formula & functional & remark & harmonic free energy of adsorption at 10 Pa (200 °C) [eV] & harmonic free energy of adsorption at 10 Pa (300 °C) [eV] & harmonic free energy of adsorption at 10 Pa (400 °C) [eV] \\
\hline
SiHI3 adsorbed on C49 TiSi2(021) with Si termination (a < c < b setting) & optB88-vdW//rev-vdW-DF2 & the same calculation in rev-vdW-DF2 missed its lab check on binding energies & 0.60 & 0.86 & 1.12 \\
CpH adsorbed on N/Ti-terminated TiN(100) & optB88-vdW//rev-vdW-DF2 & the same calculation in rev-vdW-DF2 missed its lab check on binding energies & 0.42 & 0.66 & 0.90 \\
HCN adsorbed on Ir(111) & optB88-vdW//rev-vdW-DF2 & the same calculation in rev-vdW-DF2 missed its lab check on binding energies & -0.02 & 0.23 & 0.49 \\
BHF2_ads on molybdenum (110) & rev-vdW-DF2 & this method missed its lab check on binding energies & 0.06 & 0.32 & 0.57 \\